Calculated properties

Crystal, System, Functional, Remark, log10 of the first-order pre-exponential factor for reaction of the adsorbed species in s⁻¹ at 250 °C, "log k (base 10, k in s⁻¹) for the surface reaction from the adsorbed state at 250 °C"
amorphous SiO2 film surface with an areal OH density of 4.1/nm², "reaction O-[C5H15N2Si]* + Ru(EtCp)2 → O-Ru(EtCp)* + [C5H15N2Si]EtCp (Ru(EtCp)2 = bis(ethylcyclopentadienyl)ruthenium) at a full inhibitor layer of tris(dimethylamino)(methyl)silane (bound by SiMe(NMe2)3 + H* → SiC5H15N2* + C2H7N; 1.4 per nm²), surface cell area 1.45 nm², p = 10 Pa", transition-state theory on r2SCAN+rVV10, "not checked against measurements; from a constrained structure, not a true saddle; one patch of a glass that a learned potential made; the slab has a lower form; with estimated vibrations", 11.1, -36.1
clean (110) facet of W, "reaction Hf(NMe2)4 → Hf(NMe2)3* + NMe2* (Hf(NMe2)4 = tetrakis(dimethylamido)hafnium) at a full inhibitor layer of 3-hexyne (bound by hexyne → C6H9* + ½ H2; 3.4 per nm²), surface cell area 1.48 nm², p = 10 Pa", transition-state theory on r2SCAN+rVV10, "not checked against measurements; from a constrained structure, not a true saddle; with estimated vibrations", 8.2, -25.7